Calculated properties

| Crystal | Space group | System | Functional | Remark | Result |
|---|---|---|---|---|---|
| α-Al2O3 | R-3c | Mg on Al's site next to Y on Al's site, charge +1, spin 1, about C1 symmetry, nucleus: O with 4 Al at 1.88 to 2.05 Å, 2.44 Å from the atom with the most spin | hybrid DFT (HSE06) | - | PAW-sphere p spin population of the atom 0.151 electrons |
| amorphous oxide with a metal composition of In:Ga:Zn = 3:1:2 | - | O atom (bonded to 3 In and 1 Zn; to 2 In and 1 Zn without the defect; 2.74 Å from the defect) at interstitial H (charge +1; as a hydroxyl; nearest metals Zn at 2.5 Å, In at 2.5 Å, In at 2.8 Å, In at 2.9 Å and Ga at 2.9 Å) | HSE06 on r2SCAN geometries | such values missed their lab check; a learned potential made the glass; the sign means little, as η is near 1 | C_Q (e²qQ/h) of ¹⁷O 3.44 MHz |
| interstitial Fe impurity in hydrogenated silicon carbonitride dielectric (amorphous SiCN:H, [H] = 39 at.%) | - | charge state q = 0, arithmetic mean over cells | PBEsol on r2SCAN geometries | not checked against measurements; the glass is a bond-switching model; charge or spin leaves the guest in some cells; an electronic state is unsure | Em for migration 10 Å away from the lowest-energy site 2.32 eV |
| Ti at the coherent interface of Rh(111) with Ru(0001) | - | one solute atom per 0.75 nm², matched at 1:1 surface cells, rotated by 0°, Ru strained by -0.6% and -0.6% | DFT (r2SCAN) | not checked against measurements; an idealized interface, with no sites tried inside the Ru; the host has moments that may be an artifact; the conductor would break within itself first | ΔE_seg (free surface) for a solute moving from a bulk Rh substitutional site onto the Rh fracture surface, negative if bound -0.41 eV |
| diplatinum silicide | #139 | free-standing [110] NW (diameter 0.92 nm), modeled as a periodic Pt16Si8 cell of 24 atoms | RPBE on rescaled r2SCAN geometries | - | N(EF) (with broadening, EF within the gap) 0.120 states/(eV atom) |
| 4H-SiC | P63mc | B on Si's site next to Ga on Si's site, 4H polytype, charge -1, C1 symmetry, local vibrational mode: the highest of 3, in a phonon gap | DFT (r2SCAN) | its lab check passed, but had no case like this | harmonic frequency ω 692 cm-1; harmonic vibrational frequency (96-site supercell, single k-point) 695 cm-1; harmonic vibrational frequency with the defect's ¹¹B replaced by ¹⁰B 696 cm-1; harmonic vibrational frequency with carbon-13 substituted for carbon-12 at a neighbouring site 1.76 Å from the defect's boron atom 686 cm-1 |
| Hf0.5Zr0.5O2 (orthorhombic, (100) orientation) on Al2O3 (amorphous) | - | Zr atom (bonded to 6 O at 2.06 to 2.22 Å; 2.2 Å from the defect's centre; 1.4 Å into the orthorhombic Hf0.5Zr0.5O2 from the interface) at an O vacancy (charge 0; at the interface) in a stack | PBEsol ΔSCF on HSE06 geometries | atoms' shifts narrowly missed their lab check; one small model of the interface; the alloy is an ordered stand-in | Zr 3d CLS vs. the same atom with the defect absent -0.92 eV; initial-state part of the defect-induced Zr 3d BE shift (same atom, with vs. without the defect) -0.34 eV; ΔEB^final(Zr 3d), screening term only, vs. the same atom without the defect -0.58 eV |
| the first intermediate in the aqueous cleavage of the Si-N bond of SiF3-NHSiH3 (a cluster model of silicon nitride) by HF | - | 4 further explicit waters, etchant at 1 mol/L, associative path; at this point: adduct | B3LYP-D4/C-PCM | - | interatomic distance r(Si-N) for the bond to the departing group 1.730 angstrom |
| a-Zr2Al2O7 | - | one H2 molecule, energetically preferred site in one glass model, centered 1.21 Å from the nearest atom of the unperturbed network, closest approach H–Al at 2.09 Å | r2SCAN on r2SCAN+rVV10 geometries | not checked against measurements; a learned potential made the glass; bonds of the glass change; for the intact gas, which may also react with the glass | dissolution energy (referenced to the free gas, negative if favorable) 0.70 eV |
| (10-10) surface of GaN with one OH bonded to each surface Ga and one H bonded to each surface N | - | recoil ejection of NH from the surface, 0.99 nm² cell, 0 K, one simulation of a 8.318 eV kick along the outward normal to the whole NH unit, which is anchored by 3 N-Ga bonds and whose N sits 2.22 Å below the top atom | r2SCAN molecular dynamics | - | spin magnetic moment within the atom-centered spheres of the NH at 5.36 fs into the trajectory 0.00 μB; spin magnetic moment within the atom-centered spheres of the NH at 11.88 fs into the trajectory 0.00 μB; spin magnetic moment within the atom-centered spheres of the NH at 20.65 fs into the trajectory 0.20 μB; spin magnetic moment within the atom-centered spheres of the NH at 36.99 fs into the trajectory 1.07 μB; spin magnetic moment within the atom-centered spheres of the NH at 55.36 fs into the trajectory 1.15 μB; spin magnetic moment within the atom-centered spheres of the NH at 80.17 fs into the trajectory 1.25 μB |
| amorphous oxide with a metal composition of In:Ga:Zn = 1:4:1 | - | Ga atom (bonded to 4 O; 3.18 Å from the defect) at an O vacancy holding one H (charge +1; as H on metal; the missing O was bonded to 1 In and 3 Ga; nearest metals Ga at 1.9 Å, Ga at 2.1 Å, Ga at 2.5 Å, In at 2.5 Å and Ga at 3.2 Å) | LAK on r2SCAN geometries | such values missed their lab check; a learned potential made the glass | gallium-71 quadrupolar coupling C_Q 15.8 MHz |
| gas-phase dissociation InMe(Me-amd) → InMe + Me-amd | - | Me-amd: N,N'-dimethylacetamidinato | CCSD(T)//ωB97X-D3(BJ) | not checked against measurements | bond dissociation energy at 0 K 1.98 eV |
| polar orthorhombic (Pca21) HfO2 with S on 6.25% of the anion sites | - | stress-free, Hf32O60S4 cell, uniform polarization reversal with oxygen crossing the cation planes, through Pbcm | DFT-PBEsol | the same calculation in r2SCAN+rVV10 missed its lab check; real films switch at far lower fields | intrinsic Ec from the steepest slope of the path (forward) 12.5 MV/cm; intrinsic switching field from the maximum slope of the energy path, backward 12.4 MV/cm |
| bixbyite In2O3 | Ia-3 | Ga on In's site next to a vacancy of In, on the In site with 6 O neighbours at a mean 2.19 Å and the In site with 6 O neighbours at a mean 2.19 Å, net spin 0 μB at charge -1 and 1 μB at charge -2, in a metastable form at charge -1 | hybrid DFT (HSE06) | a lower electronic state was found; one charge is never the lowest (negative U); one vibration describes it poorly; such barriers missed their lab check, and real ones can be far lower | classical electron capture barrier at charge -1 from the configuration coordinate diagram 0.98 eV |
| reaction Mo(CH3NCH2)(N(CH3)2)3* → Mo(N(CH3)2)3* + CH3NCH2* on Si-terminated Mo5Si3(110) | - | - | optB88-vdW//rev-vdW-DF2 | this method puts whole depositions too far uphill | ΔE of reaction with adsorbates at infinite separation -1.35 eV |
| Si-O bond cleavage of SiH3-OH by aqueous OH⁻ | - | extra explicit waters: 3, etchant: 1 M, mechanism: associative | r2SCAN-D4/SMD//B3LYP-D4 | this method missed its lab check | ΔG‡(25 °C, largest rise from reactants or any earlier minimum) 53.0 kJ/mol; log10(k_Eyring/s⁻¹) per bond at 25 °C with 1 mol/L etchant 3.5 |